MgSc2Ni in P4/mmm; HSE12s; near-Fermi-level density of states (DOS, window half-width ≈ 0.2 eV): 0.585 states/eV per atom; mean Fermi speed: 4.493 10⁵ m/s
RuIrO4 in I41md, #109; DFT (LDA) (remark: doubtful: it includes the strain energy of another functional's geometry); enthalpy of formation: -1.30 eV/atom
PtNi3Al4 in I4/mmm; HISS; calculated E_gap: 0.00 eV
GeGa4Se7 in Pc, #7, neutral V(Ga) defect (site 1 of 4), 48-atom host supercell; DFT-r2SCAN; total spin moment m_s of the cell: 1 μ_B; largest single-site spin moment (m_max): 0.299 μ_B
Ca3Au2Zn9 in C2/m, #12; DFT-PBEsol; near-Fermi-level density of states (DOS, window half-width ≈ 0.4 eV): 0.390 states/eV per atom
TiTe2 in R-3m, #166, neutral Te(Ti) defect, 36-atom host supercell; HSE12s; near-Fermi-level density of states (DOS, window half-width ≈ 0.4 eV): 0.296 states/eV per atom
MgSeO4 in Pnma, #62, Ba(Mg) defect, 1/8 substitution; DFT-HSE06; a-axis length: 9.114 Å; cell length b: 7.088 Å; c-axis lattice parameter: 5.122 Å; mean distance between the dopant and its 6 nearest neighbours: 2.587 Å; atomic volume change ΔΩ/Ω_0: 9.283 %
TiCoGeSi (100) surface in Pmn21, #31, 7.6 Å thick layer; DFT-r2SCAN; γ_surf: 1.49 J/m²
MgB4 in Pnma, #62, Sb(Mg) defect, 25% Sb doping; DFT-r2SCAN; a-axis length: 5.422 Å; cell length b: 4.426 Å; c-axis lattice parameter: 7.762 Å; mean distance between the dopant and its 5 nearest neighbours: 2.533 Å; atomic volume change ΔΩ/Ω_0: 4.827 %
Ni12P5 in P-1, #2, neutral Ni(P) defect (10-fold site), 34-atom host supercell; DFT (LDA); near-Fermi-level density of states (DOS, window half-width ≈ 0.4 eV): 0.672 states/eV per atom
SrLa3Pd4As4 in C2/m, #12; vdW-DF (remark: doubtful: it includes the strain energy of another functional's geometry); mixing energy relative to LaPdAs and SrPdAs in the P63/mmc structure: -14.35 meV/atom
Pt8PdAl2 in C2/m, #12; DFT-PBEsol; incompressibility: 246 GPa
ordered W0.5Mo0.5SeTe in P-3m1, #164, Br(Te) defect (site 2 of 2), 1/16 substitution; PBEsol+DMFT; max. long-lived d moment (PM state): 0.108 μ_B; largest instantaneous d-electron local moment: 1.778 μ_B
ZnCdHg4S2Se4 in Cm, #8; N12; volume per atom: 26.8 Å³ per atom
Fr2NiCl6 in Fm-3m; DFT-HSE06; enthalpy of formation: -1.26 eV/atom
ordered PbSnTe0.5S1.5 in P4/mmm, #123; DFT-PBEsol; volume per atom: 26.8 Å³ per atom
CaMnRhP2 (100) surface in I-4m2, #119, 3.9 Å thick layer; DFT-HSE06 (remark: doubtful: it includes the strain energy of another functional's geometry); γ_surf: 0.54 J/m²
Gd3Ni3AlGa2 in Amm2, #38; DFT-PBEsol; net magnetic moment μ: 2.37 μB per atom
CaMgCu2P2 (11-20) surface in P-3m1, #164, 3.9 Å thick layer; DFT-HSE06 (remark: doubtful: it includes the strain energy of another functional's geometry); γ_surf: 0.94 J/m²
Ca2LaSe3 in P-3m1, #164, S(Se) defect (next to 3 Ca and 3 La), 1/12 substitution; DFT-PBEsol; near-Fermi-level density of states (DOS, window half-width ≈ 0.4 eV): 0.286 states/eV per atom
TiCo3 (0001) surface in P63/mmc, #194, 10.3 Å thick layer; r2SCAN+rVV10 (remark: doubtful); near-Fermi-level density of states (DOS, window half-width ≈ 0.2 eV): 0.825 states/eV per atom; spin polarization around the Fermi energy: -72.71 %; largest single-site spin moment (m_max): 1.583 μ_B
CuIn2AsSe2 in I-4m2, Br substituting for Se, 1 in 10; DFT (LDA) (remark: doubtful: it includes the strain energy of another functional's geometry); ΔE_sub: 0.32 eV
MgZn2O3 (10-10) surface in P-3m1, #164, 7.8 Å thick layer; DFT (LDA); ionisation energy: 5.93 eV
Au3Sn3Bi2Sb in P1, #1; vdW-DF2 (remark: doubtful: it includes the strain energy of another functional's geometry); enthalpy of formation: 0.13 eV/atom